Computed values

SnCuNi2 (0 1 0) (space group #40), 9.2 Å film by PBEsol => work function 4.61 eV
TiVSi4 (space group P2/c), (001) surface, 5.8 Å film by PBE => work function 4.80 eV
NbSTe (space group R3m), sheet, 2 layers by rev-vdW-DF2 (remark: doubtful) => work function 5.10 eV
AlYGe (1 0 0) (space group #63), 6.1 Å film by PBE => work function 3.48 eV